Calculated properties

Within r2SCAN+rVV10, the HgCd$_{2}$Se$_{2}$S (110) surface (space group Cmc2$_{1}$) is found to have a surface energy per unit area of 0.37 J/m².

Within r2SCAN's bands fitted to HSE06's (with spin-orbit coupling), Rb2As3 (space group Fmmm) is found to have a band-gap energy of the bands employed, from HSE06 with spin-orbit coupling (SOC) of 0.93 eV.

Within r2SCAN, the Y-Co-Al compound Y$_{2}$Co$_{15}$Al$_{2}$ (space group R-3m) is found to have a density ρ of 7.58 g/cc, an E$_{hull}$ (compound itself excluded from the hull) of 44 meV atom⁻¹, a cohesive energy of 4.68 eV atom⁻¹ and a D(E$_{F}$) of 0.67 per eV per atom.

Within r2SCAN+rVV10, Th4Si3S (space group I4/mmm) is found to have a G of 53 GPa and an E of 135 GPa.